DFT results

Task: estimate the r2SCAN+rVV10 result for non-crystalline (Ti$_{0.22}$Te$_{0.78}$)O$_2$ (remark: a learned potential made the glass; this method failed its lab check; its conductivities tend to be low).
Answer: Allen–Feldman κ at 100 K 0.327 W m⁻¹ K⁻¹, Allen–Feldman κ at 150 K 0.432 W m⁻¹ K⁻¹, Allen–Feldman κ at 200 K 0.509 W m⁻¹ K⁻¹, Allen–Feldman κ at 250 K 0.564 W m⁻¹ K⁻¹, Allen–Feldman κ at 400 K 0.656 W m⁻¹ K⁻¹ and Allen–Feldman κ at 500 K 0.685 W m⁻¹ K⁻¹